- Fe13Si3 (Pm-3m), substitutional Os on the Fe site (Os_Fe) (site 3 of 4), 1 in 26: PBEsol+DMFT long-time d-shell moment in the paramagnet (maximum over sites) 2.208 μB, maximum short-time (τ = 0) d-shell moment 2.526 μB
- YMn2PN (Cmcm), (100) surface, 3.6 Å film: PBEsol+DMFT long-time d-shell moment in the paramagnet (maximum over sites) 3.979 μB, maximum short-time (τ = 0) d-shell moment 4.065 μB
- CrMnSe4, neutral missing Mn atom (v_Mn) in a sheet, 36-atom cell: PBEsol+DMFT long-time d-shell moment in the paramagnet (maximum over sites) 3.112 μB, maximum short-time (τ = 0) d-shell moment 3.352 μB
- Cu2GeO4 (Fddd), substitutional Li on the Ge site (Li_Ge), 1 in 4: PBEsol+DMFT (remark: not the ground state) long-time d-shell moment in the paramagnet (maximum over sites) 0.518 μB, maximum short-time (τ = 0) d-shell moment 0.896 μB
- Mn2Te4Zn (I4_1/amd): PBEsol+DMFT long-time d-shell moment in the paramagnet (maximum over sites) 3.892 μB, maximum short-time (τ = 0) d-shell moment 4.003 μB
- potassium perruthenate (I4_1/a), (001) facet, 12.6 Å film: PBEsol+DMFT long-time d-shell moment in the paramagnet (maximum over sites) 0.553 μB, maximum short-time (τ = 0) d-shell moment 1.721 μB
- BaMnP2Rh (I-4m2): PBEsol+DMFT long-time d-shell moment in the paramagnet (maximum over sites) 0.573 μB, maximum short-time (τ = 0) d-shell moment 2.062 μB
- AsI6MnTl (P312), (11-20) facet, 3.7 Å film: PBEsol+DMFT long-time d-shell moment in the paramagnet (maximum over sites) 4.840 μB, maximum short-time (τ = 0) d-shell moment 4.856 μB
- Sr3Ti2RhO9 (P-3m1), Fe substituting for Ti, 1 in 6: PBEsol+DMFT (remark: doubtful: the result may owe much to the strain of another method's geometry) long-time d-shell moment in the paramagnet (maximum over sites) 2.954 μB, maximum short-time (τ = 0) d-shell moment 3.192 μB
- Fe6CoGe (R-3m): PBEsol+DMFT long-time d-shell moment in the paramagnet (maximum over sites) 2.231 μB, maximum short-time (τ = 0) d-shell moment 2.555 μB
- Cu2Rb2S4Ti (P4_2/mcm): PBEsol+DMFT long-time d-shell moment in the paramagnet (maximum over sites) 0.000 μB, maximum short-time (τ = 0) d-shell moment 1.475 μB
- Al4PtRu (R-3m), substitutional Si on the Al site (Si_Al) (4-fold site), 1 in 16: PBEsol+DMFT long-time d-shell moment in the paramagnet (maximum over sites) 0.040 μB, maximum short-time (τ = 0) d-shell moment 1.351 μB
- Ir3V (Pm-3m), substitutional As on the Ir site (As_Ir), 8.33% As: PBEsol+DMFT long-time d-shell moment in the paramagnet (maximum over sites) 0.378 μB, maximum short-time (τ = 0) d-shell moment 1.857 μB
- Hf2Ni2Zn3 (C2/m), (100) surface, 4.1 Å film: PBEsol+DMFT long-time d-shell moment in the paramagnet (maximum over sites) 0.049 μB, maximum short-time (τ = 0) d-shell moment 0.980 μB, mass enhancement m*/m 1.083
- Al5Ti2Zr (C2/m), neutral Al-on-Ti antisite defect (Al_Ti), 32-atom cell: PBEsol+DMFT long-time d-shell moment in the paramagnet (maximum over sites) 0.264 μB, maximum short-time (τ = 0) d-shell moment 1.655 μB
- CrMoF6 (R-3), neutral Mo-on-Cr antisite, 32-atom cell: PBEsol+DMFT long-time d-shell moment in the paramagnet (maximum over sites) 2.937 μB, maximum short-time (τ = 0) d-shell moment 3.010 μB
- gupeiite (triiron silicide): PBEsol+DMFT long-time d-shell moment in the paramagnet (maximum over sites) 2.308 μB, maximum short-time (τ = 0) d-shell moment 2.582 μB
- B20 ruthenium monosilicide, substitutional Co on the Si site (Co_Si), 1 in 16: PBEsol+DMFT long-time d-shell moment in the paramagnet (maximum over sites) 1.131 μB, maximum short-time (τ = 0) d-shell moment 1.741 μB
- ordered Hf0.5Zr0.5Fe2 (F-43m), substitutional Ru on the Fe site (Ru_Fe), 1 in 16: PBEsol+DMFT long-time d-shell moment in the paramagnet (maximum over sites) 0.852 μB, maximum short-time (τ = 0) d-shell moment 1.983 μB
- Ga8MnY2 (Cmmm), substitutional Sr on the Y site (Sr_Y), 1 in 6: PBEsol+DMFT long-time d-shell moment in the paramagnet (maximum over sites) 1.986 μB, maximum short-time (τ = 0) d-shell moment 2.602 μB
- FeIr2Mg (P4/mmm), neutral missing Ir atom (v_Ir), 32-atom cell: PBEsol+DMFT long-time d-shell moment in the paramagnet (maximum over sites) 1.528 μB, maximum short-time (τ = 0) d-shell moment 2.264 μB
- Co3Ni2 (R-3m): PBEsol+DMFT long-time d-shell moment in the paramagnet (maximum over sites) 0.847 μB, maximum short-time (τ = 0) d-shell moment 1.644 μB, mass enhancement m*/m 2.244
- Fe3Ni2Pt (P4/mmm): PBEsol+DMFT long-time d-shell moment in the paramagnet (maximum over sites) 2.465 μB, maximum short-time (τ = 0) d-shell moment 2.728 μB
- Te5V (Cmcm), 2D sheet, 2 layers: PBEsol+DMFT long-time d-shell moment in the paramagnet (maximum over sites) 1.457 μB, maximum short-time (τ = 0) d-shell moment 2.171 μB
- CuRu2Zn9 (P4/mmm), neutral Zn-on-Cu antisite defect (Zn_Cu), 48-atom cell: PBEsol+DMFT long-time d-shell moment in the paramagnet (maximum over sites) 0.178 μB, maximum short-time (τ = 0) d-shell moment 1.313 μB
- triiron aluminide (I4/mmm): PBEsol+DMFT long-time d-shell moment in the paramagnet (maximum over sites) 2.203 μB, maximum short-time (τ = 0) d-shell moment 2.534 μB
- Br5Li2Mn (Cm), substitutional Ge on the Mn site (Ge_Mn), 1 in 4: PBEsol+DMFT long-time d-shell moment in the paramagnet (maximum over sites) 4.659 μB, maximum short-time (τ = 0) d-shell moment 4.697 μB
- Ba2GaPdRh (P4/nmm), (100) facet, 8.9 Å film: PBEsol+DMFT long-time d-shell moment in the paramagnet (maximum over sites) 0.045 μB, maximum short-time (τ = 0) d-shell moment 1.125 μB, mass enhancement m*/m 1.023
- CrIr3 (Pm-3m): PBEsol+DMFT long-time d-shell moment in the paramagnet (maximum over sites) 1.102 μB, maximum short-time (τ = 0) d-shell moment 2.309 μB
- ZnCrAlS4 (Imma), Pb substituting for Al, 1 in 4: PBEsol+DMFT long-time d-shell moment in the paramagnet (maximum over sites) 3.078 μB, maximum short-time (τ = 0) d-shell moment 3.290 μB
- CuNi2S4Te2 (Cm): PBEsol+DMFT long-time d-shell moment in the paramagnet (maximum over sites) 0.078 μB, maximum short-time (τ = 0) d-shell moment 1.064 μB, mass enhancement m*/m 1.077
- K2CuPbN6O12 (Fmmm), neutral Cu interstitial, 44-atom cell: PBEsol+DMFT long-time d-shell moment in the paramagnet (maximum over sites) 0.006 μB, maximum short-time (τ = 0) d-shell moment 0.287 μB